DFT results

## Cl-covered Ta(110) at a coverage of 4.3 Cl atoms/nm², starting from the clean surface, 0.92 nm² slab cell
r2SCAN+rVV10 results
remark: from a provisional projection
average Cl–Ta ICOHP of added Cl bonded to 3 Ta: -2.48 eV
mean BO(Cl–Ta) by ICOBI, added Cl bonded to 3 Ta: 0.34